Calculated properties

Crystal & System & Theory & Remark & Reaction threshold energy from thermochemistry at 0 K [eV] \\
\hline
gas-phase dissociative ionization e⁻ + C6F14 → n-C3F7⁺ + n-C3F7 + 2 e⁻ & parent molecule: perfluorohexane & ωB97M-V//ωB97X-D3(BJ) & - & 12.69 \\
gas-phase ion-pair formation e⁻ + Ta(vinyl)Cl4 → TaCl4⁻ + C2H3⁺ + e⁻ & - & ωB97M-V//ωB97X-D3(BJ) & not checked against measurements; far from the other functionals; a ground state's spin is unsure & 9.17 \\